At the PBE0-D3(BJ) level, the gas-phase reaction In(NH2)2(NMe2) → In(NH2)(NMe2) + NH2 shows an interatomic distance from indium to the nitrogen atom of the leaving ligand in the reactant of 2.028 Å, a summed Wiberg-Mayer bond order to the departing ligand of 0.91, a relaxed force constant of the breaking bond of 239 N/m, a total Bader charge of the departing ligand in the reactant complex of -0.53 e and a vertical bond dissociation energy, electronic energy only of 305 kJ mol⁻¹. According to PBE0-D3(BJ), the gas-phase reaction InMe3(NCMe) → InMe3 + MeCN (NCMe: acetonitrile) has an interatomic distance from indium to the nitrogen atom of the leaving ligand in the reactant of 2.475 Å, a summed Wiberg-Mayer bond order to the departing ligand of 0.30, a relaxed force constant of the breaking bond of 32 N/m, a total Bader charge of the departing ligand in the reactant complex of 0.04 e and a vertical bond dissociation energy, electronic energy only of 50 kJ mol⁻¹.